Computed values

DFT (r2SCAN) run on Ho1 O2 Pm1 Te1 [#11] finished: distance to the next valence band = 0.24 eV
DFT (r2SCAN) run on SrAl2O4 [P6122] finished: distance to the next valence band = 0.00 eV
DFT (r2SCAN) run on As2 K2 O8 Th1 [#14] finished: distance to the next valence band = 0.00 eV
r2SCAN+rVV10 run on C7H11NOS [#2] finished: distance to the next valence band = 0.33 eV
DFT (r2SCAN) run on Ge2 K3 O8 Pa1 [#164] finished: distance to the next valence band = 0.00 eV
r2SCAN+rVV10 run on Cs2 Sc2 Se6 Zr1 [#12] finished: distance to the next valence band = 0.00 eV
r2SCAN+rVV10 run on C4H3N3O [#33] finished: distance to the next valence band = 0.00 eV
r2SCAN+rVV10 run on Al1 As2 K3 [#2] finished: distance to the next valence band = 0.04 eV
DFT (r2SCAN) run on B2 Ba1 O6 Sr2 [#12] finished: distance to the next valence band = 0.15 eV
r2SCAN+rVV10 run on Ce2 Rb2 S5 [#64] finished: distance to the next valence band = 0.00 eV
r2SCAN+rVV10 run on C3H16N6O2S3 [C2/c] finished: distance to the next valence band = 0.00 eV
r2SCAN+rVV10 run on C26H30N12O8 [P-1] finished: distance to the next valence band = 0.00 eV
DFT (r2SCAN) run on Mo1 O6 P1 Tl1 [#70] finished: distance to the next valence band = 0.00 eV
r2SCAN+rVV10 run on As1 Ba1 Mg1 Sb1 Sr1 [#36] finished: distance to the next valence band = 0.00 eV
r2SCAN+rVV10 run on Rb2(N3)Br [P4/mbm] finished: distance to the next valence band = 0.34 eV
DFT (r2SCAN) run on B6O [R-3m] finished: distance to the next valence band = 1.04 eV
r2SCAN+rVV10 run on C19H19NO [Cc] finished: distance to the next valence band = 0.02 eV
r2SCAN+rVV10 run on Ce1 Mo2 O8 [#164] finished: distance to the next valence band = 0.00 eV
r2SCAN+rVV10 run on Pb2 Se5 [#1] finished: distance to the next valence band = 0.82 eV
DFT (r2SCAN) run on ScVO4 [P21/c] finished: distance to the next valence band = 0.08 eV
r2SCAN+rVV10 run on Ba1 Sr1 Te3 Zn1 [#62] finished: distance to the next valence band = 0.00 eV
DFT (r2SCAN) run on Ruddlesden–Popper K2La2Ti3O10 finished: distance to the next valence band = 0.00 eV
DFT (r2SCAN) run on Ba3 O7 Sr4 [#71] finished: distance to the next valence band = 0.00 eV
r2SCAN+rVV10 run on Ba3 In1 P3 [#64] finished: distance to the next valence band = 0.00 eV